Simulation summary

| formula | symmetry | case | functional | remark | result |
|---|---|---|---|---|---|
| LiNbO3-type lithium tantalate | - | tantalum-site molybdenum | DD-RSH-CAM | this charge state isn't settled | distance from the Mo atom to its nearest neighbour, O (charge -2) 2.06 Å; displacement of the Mo atom from the lattice site (charge -2) 0.09 Å; distance from the Mo atom to its nearest neighbour, O (charge -3) 2.06 Å; displacement of the Mo atom from the lattice site (charge -3) 0.09 Å |
| cubic scandium oxide | - | scandium-site molybdenum, site 8a, first coordination shell 6 × O, average site–O distance 2.12 Å | DFT (r2SCAN) | - | distance from the Mo atom to its nearest neighbour, O (charge +3) 1.92 Å; displacement of the Mo atom from the lattice site (charge +3) 0.01 Å; distance from the Mo atom to its nearest neighbour, O (charge +1) 2.04 Å; displacement of the Mo atom from the lattice site (charge +1) 0.00 Å; distance from the Mo atom to its nearest neighbour, O (charge 0) 2.13 Å; displacement of the Mo atom from the lattice site (charge 0) 0.00 Å |
| B-tantalum pentoxide | - | interstitial molybdenum | DD-RSH-CAM | - | distance from the Mo atom to its nearest neighbour, O (charge 0) 2.10 Å |
| sinoite (disilicon dinitride oxide) | - | silicon-site molybdenum | DD-RSH-CAM | - | distance from the Mo atom to its nearest neighbour, O (charge -1) 1.96 Å; displacement of the Mo atom from the lattice site (charge -1) 0.36 Å; distance from the Mo atom to its nearest neighbour, O (charge -3) 1.70 Å; displacement of the Mo atom from the lattice site (charge -3) 0.83 Å; distance from the Mo atom to its nearest neighbour, N (charge -4) 1.99 Å; displacement of the Mo atom from the lattice site (charge -4) 0.59 Å |
| fluorite ceria | - | cerium-site molybdenum | hybrid DFT (HSE06) | - | distance from the Mo atom to its nearest neighbour, O (charge +2) 1.78 Å; displacement of the Mo atom from the lattice site (charge +2) 0.01 Å; distance from the Mo atom to its nearest neighbour, O (charge +1) 1.78 Å; displacement of the Mo atom from the lattice site (charge +1) 0.03 Å; distance from the Mo atom to its nearest neighbour, O (charge 0) 2.11 Å; displacement of the Mo atom from the lattice site (charge 0) 0.09 Å |
| alpha-Ga2O3 | R-3c | Mo on Ga's site | hybrid DFT (HSE06) | this charge state isn't settled | distance from the Mo atom to its nearest neighbour, O (charge 0) 2.06 Å; displacement of the Mo atom from the lattice site (charge 0) 0.06 Å |
| alpha-Al2O3 | R-3c | Mo on Al's site | DFT (r2SCAN) | - | distance from the Mo atom to its nearest neighbour, O (charge -3) 2.17 Å; displacement of the Mo atom from the lattice site (charge -3) 0.06 Å |
| hexagonal La2O3 | P-3m1 | interstitial Mo | DFT (r2SCAN) | - | distance from the Mo atom to its nearest neighbour, O (charge +6) 1.91 Å; distance from the Mo atom to its nearest neighbour, O (charge +4) 2.07 Å; distance from the Mo atom to its nearest neighbour, O (charge +3) 2.14 Å; distance from the Mo atom to its nearest neighbour, O (charge +2) 2.24 Å; distance from the Mo atom to its nearest neighbour, O (charge +1) 2.27 Å; distance from the Mo atom to its nearest neighbour, O (charge 0) 2.30 Å |
| ferroelectric LiNbO3 | R3c | Mo on Li's site | DD-RSH-CAM | - | distance from the Mo atom to its nearest neighbour, O (charge -1) 2.12 Å; displacement of the Mo atom from the lattice site (charge -1) 0.43 Å |
| ZrO2 | Pca21 | interstitial Mo | DD-RSH-CAM | this charge state isn't settled | distance from the Mo atom to its nearest neighbour, O (charge +6) 1.81 Å; distance from the Mo atom to its nearest neighbour, O (charge +5) 1.83 Å; distance from the Mo atom to its nearest neighbour, O (charge +4) 1.93 Å; distance from the Mo atom to its nearest neighbour, O (charge +3) 2.01 Å; distance from the Mo atom to its nearest neighbour, O (charge +1) 2.06 Å; distance from the Mo atom to its nearest neighbour, O (charge 0) 2.08 Å |
| cubic Y2O3 | Ia-3 | interstitial Mo | hybrid DFT (HSE06) | - | distance from the Mo atom to its nearest neighbour, O (charge 0) 2.30 Å |